PET-OMat-S (machine-learned potential) gives AsTeU (#129) an elastic constant C44 of 40.16 GPa, a Poisson's ratio (Hill average) of 0.286, a longitudinal speed of sound in a polycrystal of 3.416 km/s, a transverse speed of sound in a polycrystal of 1.871 km/s and an elastic Debye temperature of 211.7 K. EAM (force field) gives CoPt4Cu3 (P3m1) an elastic constant C44 of 45.59 GPa, a Poisson's ratio (Hill average) of 0.375, a longitudinal speed of sound in a polycrystal of 3.930 km/s, a transverse speed of sound in a polycrystal of 1.759 km/s and an elastic Debye temperature of 251.4 K. GGA-PBEsol predicts that LiPdPtZn (#139) has an elastic constant C44 of 77.13 GPa, a Poisson's ratio (Hill average) of 0.311, a longitudinal speed of sound in a polycrystal of 4.276 km/s, a transverse speed of sound in a polycrystal of 2.239 km/s and an elastic Debye temperature of 316.0 K. SevenNet-0 (machine-learned potential) predicts that Cu2Se4TiZn (#121) has an elastic constant C44 of 20.39 GPa, a Poisson's ratio (Hill average) of 0.380, a longitudinal speed of sound in a polycrystal of 3.857 km/s, a transverse speed of sound in a polycrystal of 1.697 km/s and an elastic Debye temperature of 201.4 K. GGA-PBEsol gives CuInIrTi (#216) (on the lattice of ZrIrCuIn) an elastic constant C44 of 28.08 GPa, a Poisson's ratio (Hill average) of 0.427, a longitudinal speed of sound in a polycrystal of 3.660 km/s, a transverse speed of sound in a polycrystal of 1.302 km/s and an elastic Debye temperature of 172.6 K. MACE-MPA-0 (machine-learned potential) predicts that MoRh2 (I4/mmm) has an elastic constant C44 of 162.3 GPa, a Poisson's ratio (Hill average) of 0.267, a longitudinal speed of sound in a polycrystal of 6.152 km/s, a transverse speed of sound in a polycrystal of 3.471 km/s and an elastic Debye temperature of 469.1 K. MACE-MPA-0 (machine-learned potential) gives TaNbFe4 (P-3m1) an elastic constant C44 of 40.77 GPa, a Poisson's ratio (Hill average) of 0.363, a longitudinal speed of sound in a polycrystal of 4.742 km/s, a transverse speed of sound in a polycrystal of 2.199 km/s and an elastic Debye temperature of 311.4 K. PET-OMAD-S (machine-learned potential) gives As4Ga7P2Sb (#160) an elastic constant C44 of 32.24 GPa, a Poisson's ratio (Hill average) of 0.263, a Vickers hardness (empirical estimate) of 5.493 GPa, a longitudinal speed of sound in a polycrystal of 4.721 km/s, a transverse speed of sound in a polycrystal of 2.677 km/s and an elastic Debye temperature of 313.0 K. PET-OMat-S (machine-learned potential) gives Ca2Ge3MgPt4 (#115) an elastic constant C44 of 35.95 GPa, a Poisson's ratio (Hill average) of 0.393, a longitudinal speed of sound in a polycrystal of 3.646 km/s, a transverse speed of sound in a polycrystal of 1.531 km/s and an elastic Debye temperature of 192.3 K. PET-MAD-S 1.6 (machine-learned potential) predicts that SrLiSeF (P4/nmm) has an elastic constant C44 of 33.20 GPa, a Poisson's ratio (Hill average) of 0.258, a longitudinal speed of sound in a polycrystal of 4.388 km/s, a transverse speed of sound in a polycrystal of 2.507 km/s and an elastic Debye temperature of 310.0 K. MACE-MPA-0+D3(BJ) (machine-learned potential) gives Li2SnBr6 (P-31m) an elastic constant C44 of 4.19 GPa and a Poisson's ratio (Hill average) of 0.265. PET-OMat-S (machine-learned potential) gives FePdSb (P4/nmm) an elastic constant C44 of 12.20 GPa, a Poisson's ratio (Hill average) of 0.397, a longitudinal speed of sound in a polycrystal of 3.872 km/s, a transverse speed of sound in a polycrystal of 1.603 km/s and an elastic Debye temperature of 209.2 K. EAM (force field) predicts that AlCoPd6 (#123) (remark: not the ground state) has an elastic constant C44 of 70.05 GPa, a highest zone-centre vibration of the computed cell of 277.8 cm⁻¹, a Poisson's ratio (Hill average) of 0.366, a longitudinal speed of sound in a polycrystal of 4.802 km/s, a transverse speed of sound in a polycrystal of 2.205 km/s and an elastic Debye temperature of 302.9 K. PET-MAD-S 1.6 (machine-learned potential) predicts that ordered Ba0.75Ca0.25TaIr (#107) has an elastic constant C44 of 20.23 GPa, a Poisson's ratio (Hill average) of 0.251, a longitudinal speed of sound in a polycrystal of 2.980 km/s, a transverse speed of sound in a polycrystal of 1.719 km/s and an elastic Debye temperature of 188.5 K. PET-OMat-S (machine-learned potential) gives Pt2SbY (#194) an elastic constant C44 of 50.08 GPa, a Poisson's ratio (Hill average) of 0.346, a longitudinal speed of sound in a polycrystal of 3.767 km/s, a transverse speed of sound in a polycrystal of 1.828 km/s and an elastic Debye temperature of 223.0 K. PET-MAD-S 1.6 (machine-learned potential) predicts that AlWZr2 (#123) has an elastic constant C44 of 43.48 GPa, a Poisson's ratio (Hill average) of 0.343, a longitudinal speed of sound in a polycrystal of 4.388 km/s, a transverse speed of sound in a polycrystal of 2.147 km/s and an elastic Debye temperature of 267.8 K. HSE06 gives CdCs2F4 (#139) an elastic constant C44 of 9.85 GPa, a Poisson's ratio (Hill average) of 0.314, a longitudinal speed of sound in a polycrystal of 3.247 km/s, a transverse speed of sound in a polycrystal of 1.690 km/s and an elastic Debye temperature of 202.1 K. MACE-MPA-0 (machine-learned potential) predicts that ordered Ir3In0.5Al0.5 (#123) has an elastic constant C44 of 133.7 GPa, a Poisson's ratio (Hill average) of 0.327, a longitudinal speed of sound in a polycrystal of 4.766 km/s, a transverse speed of sound in a polycrystal of 2.417 km/s and an elastic Debye temperature of 326.2 K. SevenNet-0 (machine-learned potential) predicts that Mg4HgO5 (I4/m) has an elastic constant C44 of 83.60 GPa, a Poisson's ratio (Hill average) of 0.311, a longitudinal speed of sound in a polycrystal of 6.409 km/s, a transverse speed of sound in a polycrystal of 3.356 km/s and an elastic Debye temperature of 504.6 K. PET-OMAD-S (machine-learned potential) gives Al6N5Sb (R3) an elastic constant C44 of 61.94 GPa, a Poisson's ratio (Hill average) of 0.279, a longitudinal speed of sound in a polycrystal of 7.949 km/s, a transverse speed of sound in a polycrystal of 4.402 km/s and an elastic Debye temperature of 625.8 K. PET-OMat-S (machine-learned potential) gives Al3FeNi2 (#123) an elastic constant C44 of 122.0 GPa, a highest zone-centre vibration of the computed cell of 382.6 cm⁻¹, a Poisson's ratio (Hill average) of 0.275, a longitudinal speed of sound in a polycrystal of 6.884 km/s, a transverse speed of sound in a polycrystal of 3.836 km/s and an elastic Debye temperature of 556.9 K. SevenNet-0 (machine-learned potential) gives Ni3Ti5 (#123) an elastic constant C44 of 31.12 GPa, a Poisson's ratio (Hill average) of 0.411, a longitudinal speed of sound in a polycrystal of 5.471 km/s, a transverse speed of sound in a polycrystal of 2.126 km/s and an elastic Debye temperature of 296.8 K. MACE-MPA-0 (machine-learned potential) gives Mg4NiSc5 (#123) an elastic constant C44 of 45.77 GPa, a Poisson's ratio (Hill average) of 0.292, a longitudinal speed of sound in a polycrystal of 5.482 km/s, a transverse speed of sound in a polycrystal of 2.971 km/s and an elastic Debye temperature of 351.4 K. PET-OMat-S+D3(BJ) (machine-learned potential) predicts that Be4MgTe5 (I-4m2) has an elastic constant C44 of 33.30 GPa, a Poisson's ratio (Hill average) of 0.271, a longitudinal speed of sound in a polycrystal of 4.384 km/s, a transverse speed of sound in a polycrystal of 2.459 km/s and an elastic Debye temperature of 283.5 K. Stillinger-Weber (force field) gives Hg6S5Se (#157) an elastic constant C44 of 20.97 GPa, a Poisson's ratio (Hill average) of 0.341, a longitudinal speed of sound in a polycrystal of 3.514 km/s, a transverse speed of sound in a polycrystal of 1.726 km/s and an elastic Debye temperature of 195.8 K. MACE-MPA-0 (machine-learned potential) gives GaLiO4Zn2 (#121) an elastic constant C44 of 77.35 GPa, a Poisson's ratio (Hill average) of 0.311, a longitudinal speed of sound in a polycrystal of 6.027 km/s, a transverse speed of sound in a polycrystal of 3.157 km/s and an elastic Debye temperature of 461.2 K. SevenNet-0 (machine-learned potential) predicts that Bi2CF2 (#164) has an elastic constant C44 of 23.33 GPa, a Poisson's ratio (Hill average) of 0.255, a longitudinal speed of sound in a polycrystal of 2.698 km/s, a transverse speed of sound in a polycrystal of 1.548 km/s and an elastic Debye temperature of 195.9 K. MACE-MPA-0+D3(BJ) (machine-learned potential) gives GaSSeTl (#186) an elastic constant C44 of 6.34 GPa and a Poisson's ratio (Hill average) of 0.312. PET-MAD-S 1.6 (machine-learned potential) gives HgAt2 (I-42d) an elastic constant C44 of 6.18 GPa, a Poisson's ratio (Hill average) of 0.350, a longitudinal speed of sound in a polycrystal of 1.427 km/s, a transverse speed of sound in a polycrystal of 0.685 km/s and an elastic Debye temperature of 64.64 K. MACE-MPA-0 (machine-learned potential) gives Al2InMn (#139) an elastic constant C44 of 10.16 GPa, a Poisson's ratio (Hill average) of 0.351, a longitudinal speed of sound in a polycrystal of 4.165 km/s, a transverse speed of sound in a polycrystal of 1.996 km/s and an elastic Debye temperature of 261.1 K. PET-OMat-S (machine-learned potential) gives FeHfNiSi2 (#119) an elastic constant C44 of 100.5 GPa, a Poisson's ratio (Hill average) of 0.283, a longitudinal speed of sound in a polycrystal of 6.054 km/s, a transverse speed of sound in a polycrystal of 3.331 km/s and an elastic Debye temperature of 464.5 K. PET-OMat-S (machine-learned potential) predicts that AgGaS2 (#115) has an elastic constant C44 of 30.10 GPa, a Poisson's ratio (Hill average) of 0.335, a longitudinal speed of sound in a polycrystal of 4.481 km/s, a transverse speed of sound in a polycrystal of 2.231 km/s and an elastic Debye temperature of 265.8 K. In the lab, AgGaS2 (I-42d) shows a Poisson's ratio of 0.37 and a Debye temperature of 255 K (single crystal).